Crystal & Space group & Case & lab value & Theory & Remark & WF [eV] \\
\hline
Bi$_{2}$InSbTe$_{3}$Se$_{3}$ & - & neutral $\mathrm{In_{Te}}$ defect (next to 2 Bi, 2 In and 2 Sb) in a sheet, 20-atom cell & - & GGA-PBE & doubtful & 4.83 \\
WC-type niobium nitride(11$\bar{2}$0) slab & P$\bar{6}$m2 & 4.4 Å film & NbN (phase not stated): work function 3.92 eV & GGA-PBEsol & - & 3.93 \\